First-principles data

Task: estimate the r2SCAN result for ZrB₂ deposited on Si (110).
Answer: γ_int 1.71 J/m²

Q: What does r2SCAN give for YAu deposited on InAlP₂ (001)?
A: The γ_int is -0.40 J/m².

Q: What does r2SCAN give for HfRu deposited on H-terminated diamond (001)?
A: The γ_int is 2.79 J/m².

Task: estimate the r2SCAN result for Al deposited on GaN (0001̄).
Answer: γ_int -1.44 J/m²

Task: estimate the r2SCAN result for MoRh₃ deposited on ZnS (001).
Answer: γ_int 1.49 J/m²

Task: estimate the r2SCAN result for Mo₃Ga deposited on Ge (001).
Answer: γ_int 1.27 J/m²

Task: estimate the r2SCAN result for Eu on InAs(001).
Answer: γ_int -3.58 J/m²

Q: What does r2SCAN give for ScIn₃ deposited on diamond (111)?
A: The γ_int is 2.44 J/m².

Q: What does r2SCAN give for NiSi deposited on InAs (110)?
A: The γ_int is 1.18 J/m².

Task: estimate the r2SCAN result for ZrNi₃ deposited on α-Ga₂O₃ (0001).
Answer: γ_int -1.10 J/m²

Task: estimate the r2SCAN result for Ni₂Si deposited on Si (111), with segregated Sn.
Answer: γ_int 0.72 J/m²

Task: estimate the r2SCAN result for Ir deposited on Ge (111).
Answer: γ_int 0.65 J/m²

Q: What does r2SCAN give for PdIn deposited on AlGaN₂ (101̄0)?
A: The γ_int is 1.71 J/m².

Q: What does r2SCAN give for V₃Si deposited on ZnO (0001)?
A: The γ_int is -2.27 J/m².

Task: estimate the r2SCAN result for OsB2 on SiGe(001).
Answer: γ_int 1.44 J/m²

Q: What does r2SCAN give for Sc₃RuC₄ deposited on AlN (0001̄)?
A: The γ_int is 1.89 J/m².